Computed values

Compound; Space group; Case; Theory; Result
monoclinic AgAl2IS3; No. 8; -; PET-MAD-S 1.6 (machine-learned potential); lowest zone-centre optic mode frequency (negative when imaginary) 32.22 1/cm
Na3InI2Cl4; P-1; -; DFT (r2SCAN); lowest zone-centre optic mode frequency (negative when imaginary) 42.26 1/cm
cubic ordered Cd0.25Zn0.75Te; No. 215; using the PbZn3Te4 cell parameters; PET-OMat-S (machine-learned potential); lowest zone-centre optic mode frequency (negative when imaginary) 47.44 1/cm
Ba4Hf3SnO12; P4/mmm; -; DFT (r2SCAN); "lowest zone-centre optic mode frequency (negative when imaginary) 59.13 1/cm; ⟨ε∞⟩ 4.308; zero-frequency electronic refractive index (directional average) 2.075; ne − no 0.006"
rhombohedral LaO6Sr2Ta; No. 148; using the Ca2LaTaO6 cell parameters; CAM-B3LYP; lowest zone-centre optic mode frequency (negative when imaginary) 17.38 1/cm
triclinic Cl3HHg; No. 2; at a pressure of 1.5 GPa; rVV10; lowest zone-centre optic mode frequency (negative when imaginary) 22.38 1/cm
trigonal HgS2Sn; No. 156; -; DFT (PBEsol); lowest zone-centre optic mode frequency (negative when imaginary) 19.18 1/cm
trigonal BaCu2GeS4; No. 152; +1.6% (0001) biaxial strain, out-of-plane dimension fixed; DFT (PBEsol); lowest zone-centre optic mode frequency (negative when imaginary) 46.60 1/cm
rhombohedral BeCd3S3Te; No. 160; using the BeHg3TeS3 cell parameters; PET-MAD-S 1.6 (machine-learned potential); lowest zone-centre optic mode frequency (negative when imaginary) 48.70 1/cm
monoclinic ordered Si0.5Ge0.125Sn0.375; No. 8; -3% [100] uniaxial strain, lateral dimensions fixed; SevenNet-l3i5 (machine-learned potential); lowest zone-centre optic mode frequency (negative when imaginary) 70.55 1/cm
tetragonal ordered AlP0.8Sb0.2; No. 82; -; PET-OMAD-S (machine-learned potential); "lowest zone-centre optic mode frequency (negative when imaginary) 110.0 1/cm; average κL at 300 K 24.01 W m⁻¹ K⁻¹; in-plane (⊥ c) lattice thermal conductivity at 300 K 24.58 W m⁻¹ K⁻¹; κL along the c axis at 300 K 22.88 W m⁻¹ K⁻¹; orientation-averaged phonon thermal conductivity at 300 K for isotopically pure material 24.23 W m⁻¹ K⁻¹"
tetragonal Ni2RuW; No. 139; -; DFT (PBEsol); "lowest zone-centre optic mode frequency (negative when imaginary) 122.7 1/cm; ρab (phonon-limited, 300 K) 37.38 μΩ cm; phonon resistivity ρph parallel to c at T = 300 K 31.03 μΩ cm; electron-phonon interaction constant lambda 0.538; electronic mean free path at T = 300 K 3.305 nm"